DFT results

Within LAK ΔSCF on r2SCAN geometries, an In atom (neighbours O at 2.07, 2.09, 2.15, 2.20 and 2.21 Å; nearest metal In at 3.28 Å) in amorphous In-Ga oxide (In:Ga = 3:1) (defect-free, quenched sample 5) (remark: not checked against measurements; a learned potential made the glass) is found to have a ΔBE(In 3d) relative to the In mean in the defect-free film of 0.27 eV.